Calculated properties

| formula | space group | system | functional | remark | result |
|---|---|---|---|---|---|
| reaction Mo(PhEt)2(g) + 2 chd(g) → Mo(s) + 2 cyclo[C(CHCH2)CHCHCHCHCH](g) + 2 cyclo[CH2CH2CH2CH2CHCH](g) | - | PhEt: ethylbenzene, chd: 1,3-cyclohexadiene | ωB97M(2) with measured sublimation enthalpies | the same calculation in ωB97M-V missed its lab check | ΔrH(298 K) -0.92 eV |
| amorphous InGaZnO4 | - | Ga atom (bonded to 4 O; 3.51 Å from the defect) at an O vacancy (charge 0; the missing O was bonded to 1 In, 1 Ga and 2 Zn; nearest metals Ga at 1.5 Å, Zn at 1.7 Å, In at 2.3 Å, Zn at 2.6 Å and Zn at 3.3 Å) | r2SCAN | such values missed their lab check; a learned potential made the glass | ⁷¹Ga quadrupole coupling C_Q (eQV_zz/h) -12.4 MHz; quadrupolar asymmetry parameter ηQ 0.82 |
| hydroxylated monoclinic HfO2(-111) surface bearing 2.3 terminal OH/nm² and 2.3 bridging OH/nm², after 1.5 OH/nm² were substituted by F | - | A = 1.31 nm² per surface cell | r2SCAN+rVV10 | - | average Bader charge, before surface modification, on surface Hf atoms that receive 1 added F 2.72 e; Q_Bader (mean, after modification) of surface Hf bonded to 1 added F 2.75 e; mean Hf–O back-bond length before modification, for back bonds that stay intact, surface Hf bonded to 1 of the added F 2.174 Å; post-modification average Hf–O back-bond distance (unbroken bonds) at surface Hf sites with 1 added F 2.172 Å |
| SiCl4 adsorbed on the amorphous Al2O3 surface carrying 7.2 OH per square nanometre | - | molecular adsorbate, areal density 0.90 nm⁻² | RPBE-D3//r2SCAN+rVV10 | not checked against measurements; one small patch, and a learned potential made the glass; the surface is metastable, as it has a lower form; a bond of the surface opens | adsorption energy, defined as E(adsorbate/surface) − E(surface) − E(free adsorbate) -0.49 eV |
| wurtzite-structure Al0.75Sc0.25N with 6.25% cation-site occupancy by silicon and 2.08% charge-compensating metal-site vacancies | - | (0001) layer biaxially strained by -3%, one Al32Sc12Si3N48 quasirandom cell, no configurational averaging | PBEsol | the same calculation in r2SCAN+rVV10 missed its lab check | kt^2 6.6 % |
| gas-phase ligand exchange AlH(CH3)2 + AlH(CH3)2 → AlH2(CH3) + Al(CH3)3 | - | - | collision-limit rate theory on r2SCAN-D4//ωB97X-D3(BJ) | not checked against measurements; no saddle was found, and the real rate may be far lower; the pair may be trapped as a complex | log10 of an upper bound on the high-pressure-limit rate coefficient in cm³ molecule⁻¹ s⁻¹ at 100 °C -10.2; log10 of an upper bound on the high-pressure-limit rate coefficient in cm³ molecule⁻¹ s⁻¹ at 200 °C -10.2; log10 of an upper bound on the high-pressure-limit rate coefficient in cm³ molecule⁻¹ s⁻¹ at 300 °C -10.1; log10 of an upper bound on the high-pressure-limit rate coefficient in cm³ molecule⁻¹ s⁻¹ at 400 °C -10.1 |
| SiO2(0001) (α-quartz, 9.7 geminal silanols per nm² as prepared) after adsorption of HCl to a coverage of 4.2 per nm² | - | A = 1.44 nm² per surface cell | HSE06//r2SCAN+rVV10 | - | E_VBM − E_vac of the slab -8.96 eV; E_LUMO − E_vac of the slab -2.38 eV |
| initially clean GaAs(110) with 8.9 adsorbed HF molecules per nm² | - | A = 1.35 nm² per surface cell | r2SCAN+rVV10 | from a provisional projection | mean F-Ga ICOHP (added F bonded to 1 Ga and 1 H) -4.24 eV; mean F-Ga bond order ICOBI (added F bonded to 1 Ga and 1 H) 0.40; mean F-H ICOHP (added F bonded to 1 Ga and 1 H) -5.49 eV; mean F-H bond order ICOBI (added F bonded to 1 Ga and 1 H) 0.38 |
| CHF3 adsorbed on Si(100)-(2×1), with one NH2 and one H on each dimer, and every NH2 on the same side of the row | - | coverage 0.85 per nm², intact | RPBE-D3//r2SCAN+rVV10 | not checked against measurements | adsorption energy, defined as E(adsorbate/surface) − E(surface) − E(free adsorbate) -0.24 eV |
| bare AlN(10-10) surface | - | surface N atom (bonded to 3 Al, and to C of the adsorbate; level with the adsorbate-free surface's top heavy atom) beside intact adsorbed C2H4, adsorption density 1.08 nm⁻² | PBEsol ΔSCF on r2SCAN+rVV10 geometries | its lab check passed, but had no case like this | BE(N 1s) relative to E_vac of the surface prior to adsorption (single-line experimental calibration) 401.81 eV; ΔEB(N 1s) relative to the substrate line 0.46 eV |
| p(2×2) asymmetric-dimer phase of clean Si0.5Ge0.5(100) | - | C atom (in C3H9Si; bonded to 3 H and Si; one of 3 alike) of reacted SiMe3Cl (split into C3H9Si (on Ge) and Cl (on Si)), adsorption density 0.82 nm⁻² | HSE06 ΔSCF on r2SCAN+rVV10 geometries | its lab check passed, but had no case like this; one random arrangement of the alloy; other products may be lower | BE(C 1s) relative to E_vac of the surface prior to adsorption (single-line experimental calibration) 288.95 eV |
| wurtzite Al0.67Sc0.33N with Si on 4.17% of the cation sites and C on 4.17% of the anion sites | - | stress-free, one quasi-random Al30Sc16Si2C2N46 cell, single domain | r2SCAN+rVV10 | - | electronic (clamped-ion) part of the piezoelectric coefficient e33 -0.51 C m⁻²; internal-strain term of e33 3.00 C m⁻²; C33 at fixed internal atomic coordinates 369 GPa |
| orthorhombic iridium monosilicide | Pnma | isolated [010] nanowire with a diameter of 0.58 nm, made, modeled as a periodic Ir3Si3 cell of 6 atoms | RPBE on rescaled r2SCAN geometries | not checked against measurements | formation energy per atom relative to the parent bulk crystal at 0 K 1.144 eV per atom; effective surface energy γ_eff at 0 K (excess energy per nominal area) 1.83 J/m2 |
| Ru(0001) (clean surface) | - | C atom (bonded to H and 2 C, and to Ru of the surface) of intact adsorbed acetylacetone (enol), adsorption density 0.99 nm⁻² | r2SCAN+rVV10 | - | interatomic distance between bonded C and H atoms 1.08 Å; shortest C–C bond 1.43 Å; upper end of the C–C bond-length range 1.44 Å; adsorbate–substrate bond distance d(C–Ru) 2.18 Å; z coordinate relative to the highest non-hydrogen atom of the slab without adsorbate 2.3 Å |
| Ir(111) with 25% of its top-layer atoms replaced by W | - | - | RPBE | the added element's arrangement is assumed | workfunction 5.26 eV |
| a-In–Ga–Zn–O with cation ratio In:Ga:Zn = 2:1:3 | - | O atom (of a hydroxyl; neighbours Zn at 2.01 Å (which has 4 O), Zn at 2.02 Å (4 O), Zn at 2.04 Å (4 O); H at 0.979 Å; 0.98 Å from the defect) at interstitial H (charge +1; as a hydroxyl; nearest metals Zn at 2.5 Å, Zn at 2.5 Å, In at 2.7 Å, Zn at 2.7 Å and In at 3.0 Å) | HSE06 on r2SCAN geometries | such values missed their lab check; a learned potential made the glass | C_Q(¹⁷O) -5.63 MHz; quadrupolar asymmetry parameter ηQ 0.52 |